Computed values

We ran PBEsol on tetragonal TlGaBi$_2$ (P4/mmm) ([100] axis strained uniaxially by +1.6%) and found that its cell parameter along the c axis is 4.995 Å, its density is 10.36 g/cm3, its mean nearest-neighbour (NN) spacing is 3.333 Å, its shortest bond length from Bi to its first coordination sphere is 3.333 Å, its longest Bi–neighbour distance in the first coordination sphere is 3.460 Å and its average transverse strain is -0.883 %.
When YHfZr2 (P3m1) is calculated with PBE, the ΔH$_f$ is 0.07 eV/atom.
When orthorhombic MnV$_2$C$_2$ (Pbam) is calculated with PBE, the ΔH$_f$ is -0.19 eV/atom.
When rhombohedral NaCuNb$_2$O$_6$ (R3) is calculated with MACE-MPA-0 (machine-learned potential), the ΔH$_f$ is -2.24 eV/atom.
We ran PBE on hexagonal Pb$_2$CGe (P6$_3$mc) and found that its density of states N(E) averaged over approximately E$_F$ ± 0.2 eV is 0.406 states/eV per atom.
We ran r2SCAN on LaIrP (I41md) and found that its frequency of the lowest Γ-point optical mode (negative values denote imaginary frequencies) is 81.92 cm^-1.
When orthorhombic tantalum pentoxide (Cmmm) ((001) biaxial strain, ε$_∥$ = +1.6%, ε$_⊥$ = 0) is calculated with r2SCAN, the calculated energy band gap is 2.60 eV. Measurements on Ta2O5 (phase not stated) find a band gap of 4.0 eV (n-type).
When orthorhombic zirconium pentatelluride (Cmcm) ([100] axis strained uniaxially by +1%) is calculated with PET-OMat-S+D3(BJ) (machine-learned potential), the strain-induced change in total energy is 0.470 meV per atom and the uniaxial stress (tension positive) is 0.477 GPa.
When NiRhCuAl (F-43m) is calculated with MACE-MPA-0 (machine-learned potential) (remark: without LO-TO splitting), the highest-frequency Γ mode without LO–TO splitting is 270 cm^-1.
When CaF2-type nickel disilicide (uniaxially strained by +3% along [001], zero transverse strain) is calculated with GFN1-xTB (tight binding), the strain-induced change in total energy is 3.310 meV per atom and the uniaxial stress (tension positive) is 2.292 GPa.
We ran PBEsol on kesterite Cu$_2$ZnGeTe$_4$ ((001) plane strained biaxially by -0.8%) and found that its strain-induced change in total energy is 0.757 meV per atom and its direction-averaged in-plane stress σ$_{ip}$ (positive for tension) is -0.580 GPa.
When rhombohedral Ti$_3$Mo$_3$Cu$_7$ (R3m) is calculated with EAM (force field), the elastic stiffness c44 is 42.17 GPa, the Voigt-Reuss-Hill Poisson ratio ν$_{VRH}$ is 0.323, the aggregate compressional wave velocity V$_P$ is 5.229 km s⁻¹, the transverse sound velocity v$_t$ of the polycrystalline aggregate is 2.675 km s⁻¹ and the Debye temperature (elastic) is 369.4 K.
When trigonal InGa$_2$PAs$_2$ (P3m1) (uniaxially strained by +3% along [11-20], zero transverse strain) is calculated with PBE, the mean nearest-neighbour (NN) spacing is 2.507 Å, the shortest bond length from In to its first coordination sphere is 2.591 Å and the longest In–neighbour distance in the first coordination sphere is 2.620 Å.
When orthorhombic Ba$_2$BiTaO$_6$ (Pmm2) (uniaxially strained by +3% along [001], zero transverse strain) is calculated with PBE (remark: doubtful: the k-points may have missed a band edge, or a crossing of bands), the conduction-band effective mass is 1.16 m0.
When TiMo2ReTe8 (P-6m2) (at 1 GPa) is calculated with rev-vdW-DF2, the (V − V$_0$)/V$_0$ is -2.700 %.
When a two-dimensional structure of ordered MoS$_{1.5}$Se$_{0.5}$ (biaxial strain ε$_∥$ = +1%) is calculated with GFN1-xTB (tight binding), the conduction-band effective mass is 0.54 m0.
We ran optB88-vdW on cubic CdSc$_2$S$_4$ (Fd-3m) and found that its direction-averaged hole mass m$_h$ (harmonic mean) is 0.444 m0.
When trigonal MoIr$_2$Si$_6$ (P-3m1) (5 GPa) is calculated with LDA (VWN), the density of states N(E) averaged over approximately E$_F$ ± 0.2 eV is 0.344 states/eV per atom.
We ran PET-OMat-S (machine-learned potential) on bcc copper and found that its elastic stiffness c11 is 135.3 GPa, its elastic stiffness c12 is 148.7 GPa and its elastic stiffness c44 is 98.07 GPa.
We ran PBE+D3(BJ) on trigonal ordered In$_{0.5}$Ga$_{0.5}$Se (P-3m1) ((0001) plane strained biaxially by +1.2%) and found that its strain perpendicular to the (0001) plane is -0.722 %.
We ran PBE on TaCo6Ge6 (P6/mmm) (+2% uniaxial strain along [1-100]) and found that its lattice parameter a is 5.090 Å, its cell parameter along the c axis is 7.722 Å, its density is 9.418 g/cm3, its mean nearest-neighbour (NN) spacing is 2.447 Å, its shortest bond length from Ta to its first coordination sphere is 2.589 Å and its longest Ta–neighbour distance in the first coordination sphere is 3.189 Å.
We ran BLYP+D3(BJ) on B3 aluminum phosphide ([001] axis strained uniaxially by +1.5%) and found that its mean atomic volume is 20.6 Å3/atom.
When V3GaSn (Pnma) is calculated with PBE, the max. atomic spin moment m$_s$ is 0.800 μ_B.
We ran PBE on tetragonal calcium titanate (P4mm) (at the lattice parameters of PbTiO$_3$) and found that its total (electronic + ionic) dielectric constant is 20.1. In the lab, unstrained CaTiO3 (Pnma) shows a static permittivity of 167.7 (ceramic, 298 K, at 1 MHz).
When monoclinic Ge$_2$OF$_5$ (C2/m) is calculated with PBE (remark: doubtful: it includes the strain energy of another functional's geometry), the ΔH$_f$ is -2.12 eV/atom.
When Cd2AsBr (P3m1) ((0001)-plane biaxial strain: +1%, cell clamped out of plane) is calculated with rSCAN, the calculated energy band gap is 0.00 eV.
We ran PBE on rhombohedral Mo$_4$AlSe$_8$ (R3m) and found that its mean atomic volume is 20.9 Å3/atom.
We ran PBE+D3(BJ) on HgCdSe2 (P63mc) and found that its ΔH$_f$ is -0.37 eV/atom.
When tetragonal Ba$_2$ZrTaO$_6$ (P4/mmm) ([100] axis strained uniaxially by -1%) is calculated with PBEsol, the density of states N(E) averaged over approximately E$_F$ ± 0.2 eV is 0.180 states/eV per atom, the strain-induced change in total energy is 1.409 meV per atom and the uniaxial stress (tension positive) is -3.413 GPa.
We ran PBEsol on W6GaAl (Pm-3) (+1.2% uniaxial strain along [110]) and found that its density of states N(E) averaged over approximately E$_F$ ± 0.2 eV is 0.397 states/eV per atom, its strain-induced change in total energy is 2.242 meV per atom and its uniaxial stress (tension positive) is 4.000 GPa.
We ran PBEsol on Sr2CoVO6 (P4/mmm) (at 8 GPa) (remark: doubtful) and found that its magnetization M is 0.18 μ_B/atom.
We ran PBEsol on a sheet of MoVS4 (+1.6% uniaxial strain in its plane, at right angles to a shortest lattice vector, other dimensions held) and found that its WF is 6.00 eV.